Calculated properties

m-HfO2, La–S defect pair (La_{Hf}–S_{O}) by HSE06 hybrid DFT (remark: La_Hf–S_O(+5) may not be converged; the host may rearrange around La_Hf–S_O(+5); a level of La_Hf–S_O may be missing) -> metastable charge-state transition level (+5/+4) referenced to the VBM 1.81 eV, metastable charge-state transition level (+5/+4) under the CBM 3.88 eV